Simulation summary

1. RhBa2 in P-3m1: HISS (remark: doubtful) density of electronic states g(E) within roughly 0.2 eV on either side of the Fermi level 0.535 states/eV per atom
2. MoW4Ta (001) in P21/m, 15.5 Å slab: HSE06 density of electronic states g(E) within roughly 0.2 eV on either side of the Fermi level 0.367 states/eV per atom
3. SnPd (110) in Pnma, 5.0 Å slab: HSE06 (remark: doubtful) density of electronic states g(E) within roughly 0.2 eV on either side of the Fermi level 0.226 states/eV per atom
4. ScCoC2 in P4/nmm, (100) surface, 11.6 Å film: HISS density of electronic states g(E) within roughly 0.2 eV on either side of the Fermi level 0.096 states/eV per atom